DFT results

Within HSE06, the (100) surface of HgS (Pmn21) (9.6 Å film) is found to have a share of 589 nm light that the free film absorbs of 2.935 % and a share of 193 nm light that the free film absorbs of 14.53 %.